Crystal  Space group  Case  Method  Remark  Result
Ti6SnSb2  #189  -  TASK  -  density of states within about 0.2 eV of the Fermi energy 0.531 states/eV per atom
(11-20) VNbCSn surface  #187  t_film = 6.3 Å  HSE12  -  density of states within about 0.2 eV of the Fermi energy 0.433 states/eV per atom
(100) YFeSi surface  #129  t_film = 8.0 Å  BEEF-vdW  -  density of states within about 0.2 eV of the Fermi energy 1.011 states/eV per atom; spin polarization near the Fermi level -28.61 %; maximum site-projected spin moment 1.208 Bohr magnetons
(110) Ta5Ru surface  #123  t_film = 4.5 Å  r2SCAN  -  density of states within about 0.2 eV of the Fermi energy 1.196 states/eV per atom
(110) PdCuAl2 surface  #225  t_film = 8.5 Å  r²SCAN+SOC  doubtful  density of states within about 0.2 eV of the Fermi energy 0.379 states/eV per atom
AgCu9  P4/mmm  -  LDA  -  density of states within about 0.2 eV of the Fermi energy 0.287 states/eV per atom
(10-10) Hf4In2BN surface  #164  t_film = 8.6 Å  HSE06  -  density of states within about 0.2 eV of the Fermi energy 0.436 states/eV per atom
(110) Co2AlSi surface  #123  t_film = 7.6 Å  r2SCAN  -  density of states within about 0.2 eV of the Fermi energy 0.815 states/eV per atom
marcasite-type NiSe2  #58  -  MS-PBEl  -  density of states within about 0.2 eV of the Fermi energy 0.585 states/eV per atom
(10-10) Ti6PtTe2 surface  #189  t_film = 12.5 Å  PBEsol  -  density of states within about 0.2 eV of the Fermi energy 1.295 states/eV per atom
(100) AgSn2Bi surface  #11  t_film = 7.9 Å  TASK  -  density of states within about 0.2 eV of the Fermi energy 0.308 states/eV per atom
(110) Hf5Rh4Cu surface  #123  t_film = 4.6 Å  HSE06  doubtful  density of states within about 0.2 eV of the Fermi energy 0.557 states/eV per atom
BaAu4As2  C2/m  (100) surface, 12.0 Å film  r²SCAN+D3(BJ)-ATM+SOC  -  density of states within about 0.2 eV of the Fermi energy 0.185 states/eV per atom
(100) MgPtIn surface  #107  t_film = 12.1 Å  r²SCAN+SOC  -  density of states within about 0.2 eV of the Fermi energy 0.283 states/eV per atom
(001) TaNi surface  #129  t_film = 17.3 Å  PBEsol  -  density of states within about 0.2 eV of the Fermi energy 0.745 states/eV per atom
FeCo6Ga5  Cmmm  (010) surface, 12.1 Å film  LDA  -  density of states within about 0.2 eV of the Fermi energy 0.580 states/eV per atom; spin polarization near the Fermi level -12.48 %; maximum site-projected spin moment 2.526 Bohr magnetons
Au5CuSn6  P-31m  (10-10) surface, 12.9 Å film  optPBE-vdW  -  density of states within about 0.2 eV of the Fermi energy 0.423 states/eV per atom
YAu2  I4/mmm  (001) surface, 13.4 Å film  HSEsol  -  density of states within about 0.2 eV of the Fermi energy 0.535 states/eV per atom
YCu2Ga2  P4/nmm  -  LDA  -  density of states within about 0.2 eV of the Fermi energy 0.462 states/eV per atom
Eu2PBr  #166  -  BEEF-vdW  -  density of states within about 0.2 eV of the Fermi energy 1.789 states/eV per atom; mean carrier speed at the Fermi energy 0.473 10⁵ m/s; spin polarization near the Fermi level 98.57 %; maximum site-projected spin moment 6.619 Bohr magnetons
(10-10) Mg3PtAl3Ge2 surface  #189  t_film = 5.8 Å  r2SCAN  -  density of states within about 0.2 eV of the Fermi energy 0.310 states/eV per atom
Fe2TlS2  #139  -  vdW-DF-cx  -  density of states within about 0.2 eV of the Fermi energy 0.301 states/eV per atom
(110) Ba5Zn4Ga surface  #123  t_film = 5.6 Å  HSE06  doubtful  density of states within about 0.2 eV of the Fermi energy 0.703 states/eV per atom
(001) ScAu2Si surface  #63  t_film = 6.9 Å  HSE06  -  density of states within about 0.2 eV of the Fermi energy 0.453 states/eV per atom
TiWCu  #129  -  r2SCAN  -  density of states within about 0.2 eV of the Fermi energy 0.480 states/eV per atom
(110) ZrNbMn2 surface  #225  t_film = 4.4 Å  PBEsol  -  density of states within about 0.2 eV of the Fermi energy 1.205 states/eV per atom; spin polarization near the Fermi level -21.58 %; maximum site-projected spin moment 1.929 Bohr magnetons
(100) CoNi surface  #62  t_film = 8.5 Å  HSE06  -  density of states within about 0.2 eV of the Fermi energy 0.257 states/eV per atom; spin polarization near the Fermi level -5.65 %; maximum site-projected spin moment 2.226 Bohr magnetons
V3CoNi2Si3  #156  -  LDA  -  density of states within about 0.2 eV of the Fermi energy 0.847 states/eV per atom
(110) Nb6CP2 surface  #12  t_film = 12.7 Å  HSE06  -  density of states within about 0.2 eV of the Fermi energy 0.431 states/eV per atom
HfRhPtIn  I-4m2  (100) surface, 8.4 Å film  HSEsol+SOC  -  density of states within about 0.2 eV of the Fermi energy 0.479 states/eV per atom
Ag6Al  #139  -  vdW-DF3-opt2  -  density of states within about 0.2 eV of the Fermi energy 0.269 states/eV per atom
(100) SrPd2InSi surface  #129  t_film = 8.7 Å  rev-vdW-DF2  -  density of states within about 0.2 eV of the Fermi energy 0.671 states/eV per atom